Crystal	Symmetry	Method	Result
Ba2Y3Te6	C2/m	r2SCAN+rVV10	field gradient Vzz (Ba) -3.91 ×10²¹ V/m²; field gradient's asymmetry (Ba) 0.05; quadrupole coupling size (Ba) 22.3 MHz; highest NQR line (Ba) 11.1 MHz
Y2ZrRu	Imm2	r2SCAN	states at the Fermi level per eV per atom of its element (Y 4d) 0.80; states at the Fermi level per eV per atom of its element (Zr 4d) 0.93; states at the Fermi level per eV per atom of its element (Ru 4d) 0.31
RaCN2	R-3m	r2SCAN	formation energy -0.84 eV per atom
Ti2NbAuC	P4/mmm	r2SCAN	formation energy -0.56 eV per atom
Ra4PoI5	Immm	r2SCAN+rVV10	permittivity at 633 nm (ε1) 2.9; permittivity at 633 nm (ε2) 0.33
RhPd2Au	R-3m	r2SCAN	unscreened plasma energy of free electrons 6.22 eV; least unscreened plasma energy over polarisations 5.52 eV; plasmonic quality −ε1/ε2 at 633 nm 0.67; sunlight absorbed by an opaque piece 27 %; daylight through a 10 nm film 20 %; width of hyperbolic range 0.00 eV
K3NaMo2O8	P-3m1	r2SCAN	mean Bader basin volume (K) 19.7 Å³; mean Bader basin volume (Na) 8.2 Å³; mean Bader basin volume (Mo) 11.0 Å³; mean Bader basin volume (O) 18.5 Å³
Sr3CoTa2O9	P-3m1	r2SCAN+U	mean Bader basin volume (Sr) 16.4 Å³; mean Bader basin volume (Co) 8.5 Å³; mean Bader basin volume (Ta) 8.7 Å³; mean Bader basin volume (O) 13.2 Å³
LiY2AgS4	P2/m	r2SCAN with spin–orbit coupling	valence spin splitting 0.00 meV; valence spin splitting coefficient α 0.00 eV Å; conduction spin splitting 0.00 meV; conduction spin splitting coefficient α 0.00 eV Å
SrSn2S4	Pnma	r2SCAN+rVV10	formation energy -1.02 eV per atom
Rb2Au2P2S6	C2/m	r2SCAN+rVV10	energy above hull 0.0 meV/atom; cohesive energy 3.61 eV/atom; density 4.55 g/cm³; formation energy with spin-orbit coupling -0.700 eV/atom
Ba2ScPd4Sb3	P-4m2	r2SCAN	mean Bader charge (Ba) 1.25 e; mean Bader charge (Sc) 1.48 e; mean Bader charge (Pd) -0.80 e; mean Bader charge (Sb) -0.26 e